Calculated properties

| compound | symmetry | case | theory | remark | result |
|---|---|---|---|---|---|
| double perovskite La₂MgSnO₆ | - | neutral O vacancy | r²SCAN+rVV10 | - | change in total supercell magnetisation on introducing a vacancy 0.00 μ_B |
| Th₃PaC₄ | R3̄m | - | r²SCAN+rVV10 | - | theoretical density 10.96 g/cc; ΔE vs. competing phases -3 meV atom⁻¹; cohesive energy (E_coh) 7.57 eV atom⁻¹; DOS(E_F) 0.34 per eV per atom |
| La₃ThO₆I | Cmcm | - | DFT (r2SCAN) | - | heat of formation -3.62 eV atom⁻¹ |
| OsGe | P2₁3 | elements: metals | DFT (r2SCAN) | - | E_form of the lowest-energy stoichiometric antisite pair 1.77 eV |
| MnAlSi(111) | P4/nmm | slab: large | the study of adsorption in BEEF-vdW (on RPBE's structures) | - | BEEF-vdW ensemble uncertainty in the H adsorption energy 0.05 eV; BEEF-vdW ensemble uncertainty in the S adsorption energy 0.13 eV; BEEF-vdW ensemble uncertainty in the adsorption energy difference between H and S 0.12 eV |
| KTaW₅S₁₂ | Pm | - | derived from HSE06, and from the study of doping limits (r²SCAN+rVV10, against HSE06's band edges) | - | width of the Fermi-level window between the doping limits 0.39 eV |
| Cu₂Ni₂Mo₃O₁₂ | Pnma | - | r²SCAN+U | - | bulk modulus B_0 84 GPa |
| Ga₂V₄O₉(011̄2) | P3̄c1 | - | DFT (r2SCAN) | on (01−12), next to O and V | DFT-r2SCAN reaction barrier for H₂ dissociation starting from the free molecule and clean surface 0.14 eV; r2SCAN activation energy for dissociation of adsorbed H₂ 0.46 eV; r2SCAN transition-state energy for H₂ dissociation 0.14 eV; E_ads(dissociated H₂, adjacent fragments, r2SCAN) -0.27 eV |
| CsZr2As3 | R-3m | - | DFT (r2SCAN) | - | bulk modulus B_0 57 GPa |
| Ba₄SbTe₂Br | I4/mmm | - | r²SCAN+rVV10 | - | shear modulus μ 17 GPa; Young's modulus E 43 GPa |
| TaBr₃Cl(001) | C2/m | - | DFT (r2SCAN) | - | specific surface energy 0.03 J/m^2 |
| W₃Te₂Se₄ | Cm | - | r²SCAN+rVV10 | - | bulk modulus B_0 45 GPa |